Computed values

At the LDA on r²SCAN+rVV10 geometries level, a polar o-phase (Pca21) HfO2 (001) film with 4 layers of metal ions and vacuum on both sides (polar axis: c, supercell: 1x2, area: 52 Å², O²⁻ moved from − face to + face: 1 per supercell, face signs: as-cut polarization) (remark: not checked against measurements) shows a bulk energy of the parent phase with respect to monoclinic P21/c bulk of 48.6 meV per cation.
According to LDA on r²SCAN+rVV10 geometries, a vacuum-separated ZrO2 (110) slab containing 4 cation planes and constructed from the nonpolar orthorhombic structure (space group Pbcn) (reference cell for hkl: 5.0 × 5.6 × 5.2 Å, adsorbate loading per face: 2 H2O per 39 Å²) (remark: not checked against measurements) has a bulk energy of the parent phase with respect to monoclinic P21/c bulk of 198.1 meV per cation.
According to LDA on r²SCAN+rVV10 geometries, a polar o-phase (Pca21) Hf0.5Zr0.5O2 (011) film with 8 layers of metal ions and vacuum on both sides (polar axis c, Hf and Zr in alternate planes, with 1 × (O²⁻ added on the positive face and O²⁻ taken off on the negative face) per 37 Å² cell) (remark: not checked against measurements) has a bulk energy of the parent phase with respect to monoclinic P21/c bulk of 43.3 meV per cation.